First-principles data

Task: estimate the optB88-vdW//rev-vdW-DF2 result for CuP₁₀ (P1̄, No. 2) (remark: not checked against measurements).
Answer: formation enthalpy at 298 K including harmonic vibrational contributions, with solid Cu and black phosphorus as reference states -0.056 eV per atom

Task: estimate the r2SCAN+rVV10//rev-vdW-DF2 result for Ni5P2 (P63cm) (remark: not checked against measurements; has imaginary modes).
Answer: formation enthalpy at 298 K including harmonic vibrational contributions, with solid Ni and black phosphorus as reference states -0.470 eV per atom

Q: What does r2SCAN+rVV10//rev-vdW-DF2 give for cubic CTi (remark: not checked against measurements)?
A: The enthalpy of formation at 298 K (harmonic approximation) is -1.046 eV per atom.

Q: What does rev-vdW-DF2 give for marcasite-type RuP2 (Pnnm) (remark: not checked against measurements)?
A: The formation enthalpy at 298 K including harmonic vibrational contributions, with solid Ru and black phosphorus as reference states is -0.628 eV per atom.

Task: estimate the optB88-vdW//rev-vdW-DF2 result for B₁₂Hf (Fm3̄m, No. 225) (remark: not checked against measurements).
Answer: enthalpy of formation at 298 K (harmonic approximation) -0.200 eV per atom

Q: What does r2SCAN+rVV10//rev-vdW-DF2 give for D022 VAl3 (I4/mmm)?
A: The enthalpy of formation at 298 K (harmonic approximation) is -0.331 eV per atom.

Q: What does optB88-vdW//rev-vdW-DF2 give for B13C2 (R-3m) (remark: not checked against measurements)?
A: The enthalpy of formation at 298 K (harmonic approximation) is -0.104 eV per atom.

Task: estimate the rev-vdW-DF2 result for Br₃Sc (R3̄, No. 148) (remark: not checked against measurements; has imaginary modes).
Answer: heat of formation at 298 K from solid scandium and Br₂ gas at 1 bar, with harmonic phonons -1.983 eV per atom

Q: What does r2SCAN+rVV10//rev-vdW-DF2 give for B2 RuAl (Pm-3m)?
A: The enthalpy of formation at 298 K (harmonic approximation) is -0.696 eV per atom.

Q: What does rev-vdW-DF2 give for Pt₆Si₅ (P2₁/m, No. 11)?
A: The enthalpy of formation at 298 K (harmonic approximation) is -0.647 eV per atom.

Q: What does RPBE//rev-vdW-DF2 give for I₃Sc (R3̄, No. 148) (remark: not checked against measurements)?
A: The heat of formation at 298 K from solid scandium and I2 gas at 1 bar, with harmonic phonons is -1.245 eV per atom.

Q: What does rev-vdW-DF2 give for AlBr₃ (P2₁/c, No. 14) (remark: not checked against measurements)?
A: The heat of formation at 298 K from solid aluminum and Br₂ gas at 1 bar, with harmonic phonons is -1.314 eV per atom.